Computed values

When an O atom (bonded to 2 In, 1 Ga and 1 Zn; 3.71 Å from the defect) at interstitial H (charge -1; as a hydroxyl; nearest metals Zn at 2.4 Å, Zn at 2.7 Å, In at 2.7 Å, In at 2.9 Å and In at 2.9 Å) in amorphous In-Ga-Zn-O (In:Ga:Zn = 3:1:1) is calculated with LAK on r2SCAN geometries (remark: such values missed their lab check; a learned potential made the glass; metals trap two of the electrons, and in HSE06 such forms are almost never as stable as charge +1; includes a lasting rearrangement of the glass), the ¹⁷O QCC (C_Q) is 2.39 MHz.
When an O atom (bonded to 2 Ga and 1 Zn at 1.83 to 1.94 Å) in amorphous In-Ga-Zn-O (In:Ga:Zn = 1:2:1) (sample 6, generated by quenching, no defect introduced) is calculated with HSE06 on r2SCAN geometries (remark: such values missed their lab check; a learned potential made the glass), the ¹⁷O QCC (C_Q) is 4.22 MHz.
We ran DFT-r2SCAN on an O atom (bonded to 4 In at 2.06 to 2.31 Å) in amorphous In2O3 (defect-free, quenched sample 6) (remark: such values missed their lab check; a learned potential made the glass) and found that its ¹⁷O QCC (C_Q) is 3.41 MHz and its asymmetry ηQ of the quadrupole coupling tensor is 0.10.
When an O atom (bonded to 1 In and 2 Ga; to 2 In and 2 Ga without the defect; 2.84 Å from the defect) at an O vacancy holding one H (charge +1; as H on metal; the missing O was bonded to 1 In and 2 Ga; nearest metals Ga at 1.8 Å, Ga at 2.0 Å, In at 2.6 Å, In at 3.3 Å and In at 3.3 Å) in amorphous indium gallium oxide with an atomic In:Ga ratio of 2:1 is calculated with LAK on r2SCAN geometries (remark: such values missed their lab check; a learned potential made the glass), the ¹⁷O QCC (C_Q) is 3.87 MHz.
We ran DFT-r2SCAN on an O atom (bonded to 2 In, 1 Ga and 1 Zn; 2.68 Å from the defect) at an O vacancy (charge 0; the missing O was bonded to 2 In and 2 Ga; nearest metals Ga at 1.6 Å, In at 1.8 Å, In at 2.5 Å, Ga at 2.8 Å and Zn at 2.9 Å) in amorphous In-Ga-Zn-O (In:Ga:Zn = 2:3:1) (remark: such values missed their lab check; a learned potential made the glass) and found that its ¹⁷O QCC (C_Q) is 4.76 MHz and its asymmetry ηQ of the quadrupole coupling tensor is 0.40.
When an O atom (bonded to 1 In and 2 Ga; 3.39 Å from the defect) (the higher in coupling of 2 such) at interstitial H (charge -1; as a hydroxyl; nearest metals Ga at 2.6 Å, Ga at 2.6 Å, Ga at 2.7 Å, Ga at 2.8 Å and Ga at 3.0 Å) in amorphous indium gallium oxide with an atomic In:Ga ratio of 1:5 is calculated with LAK on r2SCAN geometries (remark: such values missed their lab check; a learned potential made the glass; metals trap two of the electrons, and in HSE06 such forms are almost never as stable as charge +1; includes a lasting rearrangement of the glass), the ¹⁷O QCC (C_Q) is 4.19 MHz.
When an O atom (bonded to 3 Ga; 3.52 Å from the defect) at interstitial H (charge +1; as a hydroxyl; nearest metals Ga at 2.3 Å, Ga at 2.4 Å, Zn at 2.5 Å, Zn at 2.9 Å and Ga at 3.1 Å) in amorphous In-Ga-Zn-O (In:Ga:Zn = 1:3:2) is calculated with DFT-r2SCAN (remark: such values missed their lab check; a learned potential made the glass; includes a lasting rearrangement of the glass; the sign means little, as η is near 1), the ¹⁷O QCC (C_Q) is 4.17 MHz and the asymmetry ηQ of the quadrupole coupling tensor is 0.97.
We ran DFT-r2SCAN on an O atom (bonded to 1 Ga and 3 Zn at 1.84 to 2.16 Å) in amorphous In-Ga-Zn-O (In:Ga:Zn = 1:4:1) (sample 8, generated by quenching, no defect introduced) (remark: such values missed their lab check; a learned potential made the glass; the sign means little, as η is near 1) and found that its ¹⁷O QCC (C_Q) is -3.37 MHz and its asymmetry ηQ of the quadrupole coupling tensor is 0.95.